Calculated properties

MgHg$_3$Te$_4$ (P$\bar{4}$3m, no. 215)
functional: HISS
computed band gap: 1.1 eV